hydroxylated monoclinic ZrO2(-111), with 4.5 bridging OH per nm², carrying the product of Ru(C6H6)(chd) → Ru(C6H6)* + chd, H2 adsorbed, in-plane cell area 1.33 nm²; HSE06-D3(BJ)//r2SCAN+rVV10 (remark: not checked against measurements); molecular adsorption energy (negative if bound) -0.19 eV
bare Cu(111), tris(dimethylamino)silane adsorbed on a full inhibitor layer of butanethiol (bound by BuSH → C4H9S* + ½ H2; 6.1 per nm²), 1.48 nm² cell, gas at 10 Pa; transition-state theory on r2SCAN+rVV10 (remark: not checked against measurements; with estimated vibrations); log10 of the equilibrium fractional coverage by the intact molecule, ignoring reactions (250 °C) -11.0
amorphous Ta2O5 with 4.7 OH per nm², carrying the product of O-H* + Ru(acac)2(CO)2 → O-Ru(acac)(CO)2* + Hacac, H2 adsorbed, in-plane cell area 1.27 nm²; r2SCAN+rVV10 (remark: one patch of a glass that a learned potential made; the precursor's own reaction is doubtful; the reference surface relaxed to a lower form; the slab has a lower form); change in the cell's dipole moment on adsorption (positive if its positive end points outward) 0.01 e Å; zero-point correction to the adsorption energy 0.04 eV; harmonic entropy of adsorption (250 °C, 1 bar) -65 J/(mol K)
amorphous HfO2 with 6.7 OH/nm², reaction O-H* + HfCl4 → O-HfCl3* + HCl at a full inhibitor layer of dichlorodimethylsilane (bound by SiMe2Cl2 + H* → SiC2H6Cl* + HCl; 3.3 per nm²), in-plane cell area 1.19 nm²; r2SCAN+rVV10 (remark: one patch of a glass that a learned potential made); Bader charge of the reacting Hf atom at the transition state 2.56 e; Bader charge of the reacting Cl atom at the transition state -0.47 e
α-cristobalite SiO2(101) slab with 4.9 Si-H terminations per nm² of surface, bis(cyclopentadienyl)ruthenium adsorbed, in-plane cell area 1.63 nm², pressure of the gas 10 Pa; transition-state theory on ωB97M-V//r2SCAN+rVV10 (remark: not checked against measurements); log10 of the equilibrium fractional coverage by the intact molecule, ignoring reactions (250 °C) -7.8
clean TiN(100) surface, reaction Mo(cht)(CO)3 → Mo(cht)(CO)2* + CO* (Mo(cht)(CO)3 = tricarbonyl(cycloheptatriene)molybdenum) at a full inhibitor layer of pyridine (bound by pyridine → C5H4N* + ½ H2; 4.5 per nm²), in-plane cell area 1.78 nm², pressure of the gas 10 Pa; transition-state theory on r2SCAN+rVV10 (remark: not checked against measurements; from a constrained structure, not a true saddle; its electronic state is in doubt; the final products' energy is unknown; with estimated vibrations); log10 of the net rate per site in s⁻¹, ignoring competing reactions (150 °C) -75.0; log10 of the net rate per site in s⁻¹, ignoring competing reactions (250 °C) -61.3; log10 of the net rate per site in s⁻¹, ignoring competing reactions (350 °C) -51.9
W(110) (clean surface), bis(acetylacetonato)dioxomolybdenum adsorbed on a full inhibitor layer of acetylacetone (enol) (bound by Hacac → C5H7O2* + ½ H2; 2.7 per nm²), less one molecule per cell,, in-plane cell area 1.48 nm²; transition-state theory on rev-vdW-DF2//r2SCAN+rVV10 (remark: not checked against measurements; with estimated vibrations); Arrhenius activation energy of molecular desorption (250 °C) 4.26 eV; log10 of the rate constant of molecular desorption in s⁻¹ (150 °C) -27.9; log10 of the rate constant of molecular desorption in s⁻¹ (250 °C) -18.1; log10 of the rate constant of molecular desorption in s⁻¹ (350 °C) -11.6
Co(0001) (clean surface), reaction CoCp2 → C10H9Co* + H* (by C-H scission; CoCp2 = bis(cyclopentadienyl)cobalt) at a full inhibitor layer of acetic acid (bound by AcOH → C2H3O2* + ½ H2; 6.8 per nm²), less one molecule per cell,, in-plane cell area 1.47 nm², pressure of the gas 10 Pa; transition-state theory on r2SCAN+rVV10 (remark: not checked against measurements; assumes that the H is carried off; its electronic state is in doubt; the inhibitors move aside, over an unknown barrier; with estimated vibrations); log10 of the net rate per site in s⁻¹, ignoring competing reactions (150 °C) -9.5; log10 of the net rate per site in s⁻¹, ignoring competing reactions (250 °C) -7.9; log10 of the net rate per site in s⁻¹, ignoring competing reactions (350 °C) -6.9
Ru(0001) (clean surface), reaction Ni(dmap)2 → C10H23N2NiO2* + H* (by C-H scission; Ni(dmap)2 = bis(1-dimethylamino-2-propoxo)nickel), in-plane cell area 1.57 nm²; r2SCAN+rVV10 (remark: this method missed its lab check on barriers); transition-state energy (relative to the separated reactants) -2.98 eV
Mo(110) (clean surface), reaction [C4H9S]* + Si(OH)(OtBu)3 → OH* + [C4H9S]Si(OtBu)3 (Si(OH)(OtBu)3 = tris(tert-butoxy)(hydroxy)silane) at a full inhibitor layer of butanethiol (bound by BuSH → C4H9S* + ½ H2; 5.9 per nm²), less one molecule per cell,, in-plane cell area 1.54 nm²; rev-vdW-DF2//r2SCAN+rVV10 (remark: not checked against measurements; a surface atom is drawn up, over an unknown barrier; from a constrained structure, not a true saddle); transition-state energy (relative to the separated reactants) 7.26 eV; activation barrier (from the adsorbed state) 7.95 eV
amorphous Si3N4 with 4.3 NH2 and 4.3 NH per nm², tetrakis(dimethylamido)hafnium adsorbed on a full inhibitor layer of octylphosphonic acid (bound by OctPO3H2 + NH2* → PC8H18O3* + NH3; 4.3 per nm²), less one molecule per cell,, 1.16 nm² cell, gas at 10 Pa; transition-state theory on HSE06-D3(BJ)//r2SCAN+rVV10 (remark: not checked against measurements; one patch of a glass that a learned potential made; the reference layer relaxed to a lower form; the slab has a lower form; with estimated vibrations); log10 of the equilibrium fractional coverage by the intact molecule, ignoring reactions (250 °C) -9.7
rutile SnO2(110) bearing 4.7 on-top (terminal) OH and 4.7 bridging OH per square nanometre, reaction O-H* + HfCp(NMe2)3 → O-Hf(NMe2)3* + CpH (with further changes of bonds; HfCp(NMe2)3 = (cyclopentadienyl)tris(dimethylamido)hafnium), in-plane cell area 1.29 nm²; optB88-vdW//r2SCAN+rVV10 (remark: r2SCAN+rVV10 missed its lab check on barriers; a higher saddle may lie on the way; a lower path may exist; an electron probably moves on adsorption; sensitive to the slab's thickness); activation barrier (from the adsorbed state) 0.99 eV
bare cubic TaN(100), distorted, reaction Ru(acac)3 → C15H20O6Ru* + H* (by C-H scission, on the surface's metal atoms; Ru(acac)3 = tris(acetylacetonato)ruthenium), 1.54 nm² cell, gas at 10 Pa; transition-state theory on optB88-vdW//r2SCAN+rVV10 (remark: r2SCAN+rVV10 missed its lab check on sticking probabilities; a structure isn't fully relaxed; assumes that the H is carried off; crowded by its periodic images; its electronic state is in doubt; the adsorbed molecule has a nearly broken bond; the ideal slab's distortion is peculiar to this cell; with estimated vibrations); log10 of the net rate per site in s⁻¹, ignoring competing reactions (150 °C) 4.1; log10 of the net rate per site in s⁻¹, ignoring competing reactions (250 °C) 4.1; log10 of the net rate per site in s⁻¹, ignoring competing reactions (350 °C) 4.0; log10 of the net rate per site in s⁻¹, ignoring competing reactions (450 °C) 4.0
ZnO(0001) (wurtzite, hydroxylated, bridging OH 5.6/nm²), reaction O-H* + Hf(NEtMe)4 → O-Hf(NEtMe)3* + HNEtMe (Hf(NEtMe)4 = tetrakis(ethylmethylamido)hafnium), in-plane cell area 1.08 nm², pressure of the gas 10 Pa; transition-state theory on optB88-vdW//r2SCAN+rVV10 (remark: r2SCAN+rVV10 missed its lab check on sticking probabilities; crowded by its periodic images; other bonds change too; the polar slab has an unscreened field; with estimated vibrations); log10 of the reverse rate constant in s⁻¹ (250 °C) 6.0; log10 of the reaction probability per collision (250 °C) 0.0
amorphous MoO3 with 4.1 OH/nm² (model of the native oxide on Mo), reaction O-H* + Ru(tmm)(CO)3 → O-Ru(CO)3(tmm·H)* (Ru(tmm)(CO)3 = tricarbonyl(trimethylenemethane)ruthenium) at a full inhibitor layer of aniline (bound by aniline + OH* → C6H6N* + H2O; 2.7 per nm²), less one molecule per cell,, in-plane cell area 1.46 nm², pressure of the gas 10 Pa; transition-state theory on rev-vdW-DF2//r2SCAN+rVV10 (remark: not checked against measurements; a structure isn't fully relaxed; from a constrained structure, not a true saddle; one patch of a glass that a learned potential made; the product can fall back, so it assumes a further step that takes 1 s; with estimated vibrations); log10 of the net rate per site in s⁻¹, ignoring competing reactions (150 °C) -11.1; log10 of the net rate per site in s⁻¹, ignoring competing reactions (250 °C) -11.6; log10 of the net rate per site in s⁻¹, ignoring competing reactions (350 °C) -11.9
bare W-terminated (0001) WC, reaction HfCl4 → HfCl3* + Cl* at a full inhibitor layer of (dimethylamino)trimethylsilane (bound by SiMe3(NMe2) → SiC4H12N* + CH3*; 1.1 per nm²), in-plane cell area 0.88 nm², pressure of the gas 10 Pa; transition-state theory on optB88-vdW//r2SCAN+rVV10 (remark: not checked against measurements; with estimated vibrations); Arrhenius activation energy of the reaction from the adsorbed state (250 °C) 0.16 eV; log10 of the rate constant of the reaction from the adsorbed state in s⁻¹ (250 °C) 11.6; log10 of the reverse rate constant in s⁻¹ (250 °C) 12.7; log10 of the forward rate per site in s⁻¹, ignoring the reverse reaction (250 °C) 4.1